According to DFT (PBEsol), Ca3Mg3Gd2 [R-3m] (-1.2% biaxial strain in the (0001) plane) has a largest single-site spin moment (m_max) of 6.931 Bohr magnetons, an energy relative to the unstrained structure of 2.230 meV/atom and a mean in-plane normal stress in the tension-positive convention of -0.886 GPa.
Experimentally, unstrained MgF2 (P42/mnm) has a band gap of 12.0 eV. At the GW (G₀W₀@LDA) level, tetragonal magnesium difluoride ((001)-plane biaxial strain: -3.6%, cell clamped out of plane) shows a theoretical E_gap of 12.29 eV.
According to MACE-MPA-0 (machine-learned potential), NaNdO2 [I41/amd] has a volume per atom of 15.9 Å^3/atom.
According to r²SCAN+rVV10, Re2SSeTe2 [No. 156] has a formation enthalpy of 0.00 eV atom⁻¹.